Simulation summary

## reactant complex of the gas-phase reaction Hf(CH3CH(CH3)O)4 + SiH3NHSiH3 → Hf(CH3CH(CH3)O)3(N(SiH3)2) + CH3CH(CH3)OH, singlet; second reactant: a molecular model of an imide bridge; surface modeled: silicon nitride
PBE0-D3(BJ)//ωB97X-D3(BJ) results
remark: not checked against measurements
enthalpy relative to the separated reactants at 298 K: -53.9 kJ/mol

## product complex for the gas-phase silylation reaction MoI₄ + Si₂H₆ → Mo(SiH₃)I₃ + SiH₃I, total spin 1
PBE0-D3(BJ)//ωB97X-D3(BJ) results
remark: not checked against measurements
enthalpy relative to the separated reactants at 298 K: 0.4 kJ/mol

## product complex of the gas-phase protolysis Cu(hfac)(vtms) + HI → Cu(vtms)I + Hhfac, singlet; Hhfac: hexafluoroacetylacetone (enol), hfac: hexafluoroacetylacetonate, vtms: vinyltrimethylsilane, SiC5H12
PW6B95-D3(BJ)//ωB97X-D3(BJ) results
remark: not checked against measurements
enthalpy relative to the separated reactants at 298 K: -41.9 kJ/mol

## precursor complex in the gas-phase ligand metathesis of VCl₄ with Al(C₂H₅)₃ giving V(C₂H₅)Cl₃ and Al(C₂H₅)₂Cl, S = 1/2
ωB97M-V//ωB97X-D3(BJ) results
remark: not checked against measurements
enthalpy relative to the separated reactants at 298 K: -28.8 kJ/mol

## encounter complex in the gas-phase protolytic reaction of GeCl₂(OH)₂ with H₂O yielding GeCl(OH)₃ and HCl, calculated as a singlet
PW6B95-D3(BJ)//ωB97X-D3(BJ) results
remark: not checked against measurements
enthalpy relative to the separated reactants at 298 K: -29.5 kJ/mol

## intermediate of the gas-phase ligand exchange Al(CH3)2Cl + Al(N(CH3)2)3 → Al(N(CH3)2)(CH3)2 + Al(N(CH3)2)2Cl, singlet state, old and new bonds both present
PBE0-D3(BJ)//ωB97X-D3(BJ) results
remark: not checked against measurements
enthalpy relative to the separated reactants at 298 K: -180.2 kJ/mol

## precursor complex in the gas-phase ligand metathesis of WH₂Cl₃ with BH₃ giving WH₃Cl₂ and BH₂Cl, S = 1/2
ωB97M-V//ωB97X-D3(BJ) results
remark: not checked against measurements; a structure keeps a stray imaginary mode; strong spin-orbit coupling is left out
enthalpy relative to the separated reactants at 298 K: -106.1 kJ/mol

## reactant complex of the gas-phase oxidative addition Cu(acac) + HCl → CuH(acac)Cl, singlet; acac: acetylacetonate
PBE0-D3(BJ)//ωB97X-D3(BJ) results
remark: not checked against measurements
enthalpy relative to the separated reactants at 298 K: -55.2 kJ/mol